Calculated properties

When a C atom (bonded to 2 N, and to Si of the surface) of intact adsorbed 1,3-dimethylimidazol-2-ylidene on SiO2 (amorphous, dried, strained and exposed Si, free OH: 1.4/nm²) (adsorbate coverage of 0.69 per nm²) is calculated with HSE06 ΔSCF on r²SCAN+rVV10 geometries (remark: its lab check passed, but had no case like this; one small patch, and a learned potential made the glass; the surface is metastable, as it has a lower form), the C 1s BE (vs. E_vac of the adsorbate-free surface, one-point calibration to experiment) is 292.58 eV.
When a C atom (in C12H33HfN4; bonded to 3 H and C; C-C 1.51 Å) of reacted Hf(NEtMe)4 (turned into C12H33HfN4 (with H from the slab, on O)) on Si(100)-2×1 surface saturated with H–Si–Si–OH dimers, all oriented the same way within a row (adsorbate coverage of 0.42 per nm²) is calculated with PBEsol ΔSCF on r²SCAN+rVV10 geometries (remark: its lab check passed, but had no case like this; other products may be lower), the C 1s BE (vs. E_vac of the adsorbate-free surface, one-point calibration to experiment) is 289.66 eV.
We ran PBEsol ΔSCF on r²SCAN+rVV10 geometries on a C atom (in C8H8O2Ru; bonded to O and Ru, and to 3 W of the surface; one of 2 alike) of reacted tricarbonyl(1,3-cyclohexadiene)ruthenium (split into C8H8O2Ru (on W) and CO (on W)) on pristine tungsten (110) substrate (adsorbate coverage of 0.88 per nm²) (remark: its lab check passed, but had no case like this; other products may be lower) and found that its binding energy of the C 1s photoemission line (zero at the Fermi level, calibrated using one measured line) is 284.80 eV.
When a C atom (bonded to 2 H and 2 C; 1.7 Å above the adsorbate-free surface's top heavy atom) of intact adsorbed 3-hexyne on 0.5 ML O(3-fold hollow)/Mo(110)-(2×1) (adsorbate coverage of 0.89 per nm²) is calculated with RPBE ΔSCF on r²SCAN+rVV10 geometries (remark: its lab check passed, but had no case like this; a bond of the surface opens), the binding energy of the C 1s photoemission line (zero at the Fermi level, calibrated using one measured line) is 284.54 eV.